First-principles data

Within r2SCAN-L, SrPbH6 [R-3] is found to have a cell volume per atom of 12 Å³/atom.